{"formula": "clean (001)-oriented monoclinic HfO₂ surface", "case": "surface Hf atom (bonded to 6 O and H; 1.0 Å below the adsorbate-free surface's top heavy atom) beside reacted SiH3(NiPr2) (split into C6H16NSi (on Hf and O) and H (on Hf)), adsorbed at an areal density of 0.95/nm²", "xc": "r2SCAN on r2SCAN+rVV10 geometries", "remark": "the surface is metastable, as it has a lower form; other products may be lower", "ground-state Bader charge of Hf [e]": 2.58, "net Bader charge of the core-ionized hafnium atom, core-hole charge included [e]": 2.69}